Crystal & Case & Theory & Remark & Result \\
\hline
AlN(10-10), with one F on each top Al and one H on each top N & Cl atom (bonded to Al of the surface; accepting an H bond from N) of reacted SiH2Cl2 (split into ClFH2Si (with F from the slab, with no bond to the surface) and Cl (on Al)), coverage 1.08 per nm² & r2SCAN+rVV10 & other products may be lower & bond length Cl-Al (to the surface) 2.12 Å; hydrogen-bond length from H to its acceptor (accepted from N) 2.53 Å; height above the adsorbate-free surface's top heavy atom 0.5 Å \\
a-InGaO (In:Ga = 1:2) & O atom (bonded to 1 In and 1 Ga at 1.81 to 2.07 Å), non-defective cell, melt-quench realization 4 & DFT-r2SCAN & such values missed their lab check; a learned potential made the glass & quadrupole coupling C_Q of ¹⁷O -5.85 MHz; field-gradient asymmetry η 0.89 \\
the aqueous cleavage of the Y-O bond of YCl2(H2O)-OY(OH)2(H2O) (a cluster model of Y2O3) by OH⁻ & 3 further explicit waters, etchant at 1 mol/L, hydrolysis & ωB97M-V/C-PCM//B3LYP-D4 & this method missed its lab check; the metal has fewer neighbors than in many solids, so may react far more easily than its film; the metal may hold too few waters; ωB97M-V's barriers on metals are below measured ones; forms with a further bridge, which can be much lower, were left out & Gibbs energy barrier at 25 °C (largest rise from the reactants or any minimum reached first) 51.2 kJ/mol; log10 of the Eyring rate per bond in s⁻¹ (25 °C, 1 mol/L of etchant) 3.8 \\
forward step Al(Me-amd)* → Al* + Me-amd* over Al/Ru-terminated RuAl(110) & Me-amd: N,N'-dimethylacetamidinate & harmonic transition-state theory on optB88-vdW//rev-vdW-DF2 & the same calculation in rev-vdW-DF2 missed its lab check on barriers; DFT didn't follow the whole path & log10 of the forward rate constant in s⁻¹ (200 °C) 1.8; log10 of the forward rate constant in s⁻¹ (300 °C) 3.2; log10 of the forward rate constant in s⁻¹ (400 °C) 4.3; log10 of the backward rate constant in s⁻¹ (300 °C, per site at unit coverages) 7.8 \\